Calculated properties

Crystal	Symmetry	System	Method	Result
H8AsPF2	Cm	-	HSE06@PBE	calculated VBM–CBM gap 6.06 eV
MgCdZn6O8	Cm	-	PBE	calculated VBM–CBM gap 0.86 eV
SnSiO4	C2	(100) surface, 9.9 Å film	PBE	E_vac − E_CBM 6.92 eV
Zr3SiO8	Cmmm	substitutional Bi impurity at the Zr site (site 2 of 2), 1 out of 6	PET-OMat-S (machine-learned potential)	substitution energy 7.48 eV
In2GaP2As	P3m1	Cd substituting for In (site 4 of 4), 1 in 12	PBEsol	unit-cell parameter a 4.074 Å; c-axis length 20.36 Å; average distance from the dopant site to its 4 nearest neighbors 2.525 Å; volume change per atom -0.386 %
Ta2AsP	Imm2	-	PET-OMat-S (machine-learned potential)	GH 105.6 GPa; modulus of elasticity (Hill average) 267.4 GPa; isotropic Poisson ratio (VRH) 0.266; speed of sound (longitudinal, polycrystalline) 5.342 km/s; vt (polycrystal) 3.018 km/s; ΘD (elastic) 390.6 K
HfZr2N3	I4/mmm	-	MACE-MPA-0 (machine-learned potential)	enthalpy of formation -1.77 eV/atom
PbGeCSi	R3m	neutral vacant Si site, 28-site supercell	PBE	maximum host-atom displacement Δr_max 2.359 Å